aq. reaction producing NH2Br + AlBr(OH)2(H2O) from Br2 + Al(OH)2(NH2)(H2O), solutes in molecular (undissociated) form, 1 M in pure water, implicit solvation only
functional: ωB97M-V/C-PCM//B3LYP-D4
remark: checked against only a few measurements
free energy of reaction ΔG_r (T = 25 °C): 37.9 kJ mol⁻¹

As on Ga's site with added H near the interface of Al2O3 on As-terminated In0.5Ga0.5As(001), 5.5 Å inside the In0.5Ga0.5As from interface 1, where its top As-terminated (001) surface meets Al2O3
functional: r²SCAN
remark: one site in one model; one charge is only metastable; the passivant doesn't stay bonded at the defect; the same calculation in HSE06 missed its lab check
+1/0 trap level above the In0.5Ga0.5As valence band edge: 0.42 eV
+1/-1 trap level above the In0.5Ga0.5As valence band edge: 0.39 eV

thermal ALD of Ti5Si3 on Si/Ti-terminated Ti5Si3(0001) from Ti(CH3)Cl3, then SiCl4, then H2, doses: 10 Pa for 2 s then 100 Pa for 10 s then 100 Pa for 10 s, with 5 s purges
functional: a mean-field microkinetic model on optB88-vdW//rev-vdW-DF2 (worse than guessing on published processes)
remark: this model missed its lab check; growth from the precursor alone may be false; the model has no sink for the precursor's carbon, so any that stays limits growth; some by-products' volatility is assumed; saturation is unsure, as dense layers rebuild the surface; etching, with solid TiC favoured; that may be false, as this functional puts deposition too far uphill
net growth per cycle (GPC) of Si at 300 °C: -0.14 atoms/nm²
net growth per cycle (GPC) of Ti at 300 °C: -0.23 atoms/nm²

reaction Hf(N(CH3)2)4* + H* → Hf(N(CH3)2)3* + HN(CH3)2* on Si-terminated HfSi(210) (axes b < c < a)
functional: rev-vdW-DF2
remark: the saddle is only one stage's, and another may be higher; DFT didn't follow the whole path
r(Hf···N) of the scissile bond in the transition structure: 2.37 angstrom
N···H distance in the TS geometry (bond making): 1.42 angstrom
ν_imag of the transition state (magnitude, slab frozen): 1238 cm^-1
net atomic Bader charges summed over the adsorbate in the transition state: -0.29 e
ZPE difference between transition state and initial state: -0.01 eV

polar orthorhombic (Pca21) HfO2 with Sc on 6.25% of the cation sites and Mo on 3.12% of the cation sites, at zero stress, one Hf29Sc2MoO64 SQS realization, spatially uniform switching, roles of polar and spacer layers exchanged
functional: LDA
remark: not checked against measurements
energy of the switched state relative to the initial state, with the dopant sites unchanged: 1.3 meV per formula unit
spontaneous polarisation along c, taken as half the switched charge: 56.9 μC/cm²

a shorted capacitor of polar (Pca21) ZrO2 (001) between O-ended RuO2(100) electrodes, 8 cation planes thick, rutile RuO2 strained to fit the film, abrupt single-domain model, polarization counted from cubic fluorite, polarized from bottom to top, with one O moved from the film's outermost layer into the electrode at the bottom interface, one per 80 Å², neutral cell
functional: r²SCAN+rVV10
remark: not checked against measurements; an electrode reconstructed; the film's middle turned into the tetragonal phase
number of electrons donated by the defect to the bottom electrode's own atoms (Bader analysis): -0.06
Bader electron transfer from the defect to the top electrode atoms: 0.51
Bader atomic charge of the relocated O: -0.43 e
depth of the relocated O measured from the electrode's first metal plane into the electrode: 1.73 angstrom

bond scission in HCOOH* to give HCO* and OH* on Mo(321) with a pre-existing N(CH3)2 adlayer of density 3.6 nm⁻², supercell area of 1.11 nm²
functional: optB88-vdW//rev-vdW-DF2
remark: the same calculation in rev-vdW-DF2 missed its lab check on clean surfaces' barriers; any barrier to entering the layer is left out; only an estimate, as no saddle converged
TS energy vs. gas-phase reactant: -1.41 eV

gaseous NbHEt4, name: tetraethylhydridoniobium
functional: ωB97M-V without VV10//ωB97X-D3(BJ)
dipole moment μ: 1.65 D